Q: What does transition-state theory with Eckart tunneling on r2SCAN-D4//ωB97X-D3(BJ) give for the gas-phase ligand exchange TiCpCl3 + Al(CH3)3 → Ti(CH3)Cl3 + Al(CH3)2Cp (remark: not checked against measurements; a lower saddle may exist)?
A: The log₁₀[k∞(100 °C)/(cm³ molec⁻¹ s⁻¹)] is -36.9, the log₁₀[k∞(200 °C)/(cm³ molec⁻¹ s⁻¹)] is -32.6, the log₁₀[k∞(300 °C)/(cm³ molec⁻¹ s⁻¹)] is -29.8 and the log₁₀[k∞(400 °C)/(cm³ molec⁻¹ s⁻¹)] is -27.7.

Q: What does r2SCAN+rVV10//rev-vdW-DF2 give for the reaction Cu(hfac)(cod)* → Cu(cyclo[CH2CH2CHCHCH2CHCHCH])(hfac)* + H* on Al-terminated θ-CuAl2(001) precovered with 13.7 H per nm² (1.83 nm² cell, cod: 1,5-cyclooctadiene, hfac: hexafluoroacetylacetonate) (remark: the same calculation in rev-vdW-DF2 missed its lab check on clean surfaces' barriers; the surface itself rearranges; the layer rearranges into a higher form than its reference, and a lower one may exist; may include a further rebuilding of the surface; it binds differently on the clean surface)?
A: The ΔΔE_TS (covered − clean, each vs. gas phase) is 0.39 eV.

Task: estimate the harmonic transition-state theory on RPBE//rev-vdW-DF2 result for the reaction CH2CCC* → CH2C* + C2* on Co/Si-terminated CoSi2(110) (remark: the barrier may be too low, as DFT didn't follow the whole path).
Answer: log10 of the rate constant of the forward reaction in s⁻¹ at 200 °C -3.5, log10 of the rate constant of the forward reaction in s⁻¹ at 300 °C -0.6, log10 of the rate constant of the forward reaction in s⁻¹ at 400 °C 1.5 and 300 °C reverse rate constant per site at unit coverages, log10(k/s⁻¹) 5.6

Q: What does rev-vdW-DF2 give for tungsten diselenide (space group No. 194) (2H polytype, in tension along [0001], other stresses relaxed)?
A: The true stress in tension at 1% strain is 0.36 GPa, the true stress in tension at 2.5% strain is 0.78 GPa, the true stress in tension at 5% strain is 1.22 GPa, the true stress in tension at 7.5% strain is 1.46 GPa, the true stress in tension at 10% strain is 1.49 GPa and the true stress in tension at 11.4% strain is 1.50 GPa.

Q: What does PBEsol on HSE06 geometries give for carbon substituting for nitrogen complexed with gallium substituting for aluminum in w-aluminum nitride (charge +1, spin 1, about C1 symmetry, nucleus: Al with 3 N at 1.85 to 1.86 Å and 1 C at 2.09 Å, 2.09 Å from the atom with the most spin) (remark: the isotropic part lacks core polarization)?
A: The ²⁷Al Fermi contact coupling A_iso is 2.28 MHz and the ²⁷Al anisotropic hyperfine constant b (A∥ = a + 2b) is 7.26 MHz.

Q: What does ωB97M-V//r2SCAN+rVV10 give for GaMe3 adsorbed on Ge(100)-(2×1), with one SH and one H on each dimer, and every SH on the same side of the row (coverage 0.78 per nm², intact) (remark: not checked against measurements; at best metastable, as a reacted form is lower in r2SCAN+rVV10)?
A: The adsorbate binding energy Eb (more negative = stronger binding) is -0.62 eV.

Task: estimate the optB88-vdW on rev-vdW-DF2 geometries result for an ordered monolayer of the phosphonic acid C12H27O3P (R-PO(OH)2 → RPO3* + H2, R = dodecyl) on bare Rh(111) surface (4.02 molecules per nm², 1 per cell) (remark: this kind of calculation missed its lab check; such changes were mostly too negative; noisy by about 0.05 eV).
Answer: work function shift ΔΦ on coating -1.06 eV

Q: What does hybrid DFT (HSE06) give for bismuth substituting for boron in c-boron nitride (with the pure elements as reservoirs) (remark: not checked against measurements)?
A: The formation energy at the VBM for charge state +2 is 11.57 eV.

Task: estimate the DFT (r2SCAN) result for O interstitial (O_i) near the interface, o-Hf₀.₅Zr₀.₅O₂(100) on a-SiO₂ (0.1 Å into the orthorhombic Hf0.5Zr0.5O2 from interface 1, bonded to 2 Hf + 1 Zr at charge +1, bonded to 1 Hf + 1 Si + 1 Zr at charge -2) (remark: one site in one model; a metastable level in HSE06; the defect moves or rebonds away from this site; the same calculation in HSE06 missed its lab check).
Answer: (0/-1) charge transition level above the VBM of orthorhombic Hf₀.₅Zr₀.₅O₂ 1.72 eV and (-1/-2) charge transition level above the VBM of orthorhombic Hf₀.₅Zr₀.₅O₂ 0.81 eV

Task: estimate the hybrid DFT (HSE06) result for a near-interface V_O–H complex for SiO₂ on polar-face 4H-SiC (5.0 Å into the amorphous SiO2 from interface 1, the Si face, (0001), of 4H-SiC against SiO2) (remark: one site in one model; not checked against measurements).
Answer: binding energy (positive if bound) relative to interstitial H 4.1 Å into the amorphous SiO2 (Fermi level at the VBM of 4H-SiC) 0.82 eV, binding energy (positive if bound) relative to interstitial H 4.1 Å into the amorphous SiO2 (Fermi level at mid-gap of 4H-SiC) 0.82 eV and binding energy (positive if bound) relative to interstitial H 4.1 Å into the amorphous SiO2 (Fermi level at the CBM of 4H-SiC) 0.71 eV

Task: estimate the r2SCAN+rVV10 result for the PtSSe/ZrS₂ heterobilayer (PtSSe on top, S-Pt-Se from the bottom) with the top layer slid 7/12 of the long cell diagonal from AbC CbA stacking (sites lettered from the bottom, anions in capitals, strained to a common lattice, AbC AcB is at 1/3) (remark: not checked against measurements).
Answer: energy referenced to the AbC AcB stacking order 17.09 meV per unit cell, interlayer spacing d (between the facing atomic planes) 3.059 Å and electrostatic potential step Δφ across the slab (vacuum above minus below) 616.7 mV

Q: What does rev-vdW-DF2//r2SCAN+rVV10 give for the reaction O-Ga(NMe2)2* + H2O → O-Ga(NMe2)(OH)* + HNMe2 (co-reactant's ligand exchange; following O-H* + Ga(NMe2)3 → O-Ga(NMe2)2* + HNMe2; the grafted Ga is bonded to one O and one OH of the surface) on hydroxylated β-Ga2O3(010), with 5.8 terminal OH and 5.8 bridging OH per nm² (1.37 nm² cell) (remark: r2SCAN+rVV10 missed its lab check on barriers; a higher saddle may lie on the way; other bonds change too; the path ends above the lowest product, and the step's own rise may be far lower; the saddle covers only a later part of the step)?
A: The overall reaction barrier, maximum energy rise from any state to a subsequent state, including product desorption is 0.83 eV.

Q: What does DFT (r2SCAN) give for an O atom (neighbours Ga at 1.83 Å (which has 4 O), Ga at 1.84 Å (4 O), Zn at 1.97 Å (3 O); 3.55 Å from the defect) at an O vacancy with one H 2.8 Å away (charge -1; as H on metal; the missing O was bonded to 2 Ga and 1 Zn; the metals nearest to the vacant site are Ga at 1.5 Å, Zn at 1.9 Å, Ga at 2.1 Å, Zn at 3.3 Å and Ga at 3.4 Å) in amorphous Ga-Zn oxide (Ga:Zn = 1:1) (remark: not checked against measurements; a learned potential made the glass; metals trap two of the electrons; without the cell's charged background, about 0.2 eV higher per unit of positive charge; with the core hole its sign may differ)?
A: The initial-state ΔBE(O 1s) vs. the O mean in the defect-free film is -0.14 eV and the O 1s binding energy shift in the initial-state approximation, relative to the same atom without the defect is -0.95 eV.

Q: What does HSE06 on r2SCAN geometries give for an In atom (bonded to 6 O; to 5 O without the defect; 2.91 Å from the defect) at interstitial H (charge -1; as a hydroxyl; nearest metals Ga at 2.6 Å, In at 2.7 Å, In at 2.9 Å, In at 2.9 Å and Ga at 2.9 Å) in a-InGaO (In:Ga = 1:1) (remark: such values missed their lab check, which had only other elements; a learned potential made the glass; metals trap two of the electrons, and in HSE06 such forms are almost never as stable as charge +1)?
A: The ¹¹⁵In NQCC (C_Q) is 323 MHz.

Q: What does PBEsol + harmonic transition-state theory on rescaled r2SCAN geometries and vibrations give for S migration by the interstitial mechanism in TaN (space group P-6m2) (at rest S takes a site of N and pushes that atom out, in the fastest direction, within the (001) plane, under 1 bar of S2, as if the solution stayed dilute and no compound formed) (remark: not checked against measurements; the small cell strains the interstitial, raising its energy; the small cell strains the saddle, raising its energy; a lower path may have been missed)?
A: The log10 P (permeability in atoms/m/s, T = 100 °C) is -122.6, the log10 P (permeability in atoms/m/s, T = 400 °C) is -60.3 and the log10 P (permeability in atoms/m/s, T = 800 °C) is -31.4.

Task: estimate the r2SCAN on HSE06 geometries result for osmium substituting for zirconium in monoclinic zirconia (charge -3, spin 1/2, about C1 symmetry, nucleus: Zr with 7 O at 2.06 to 2.22 Å, 3.55 Å from the atom with the most spin) (remark: this charge is never the stable one).
Answer: net unpaired spin inside the atomic Voronoi polyhedron 0.004 electrons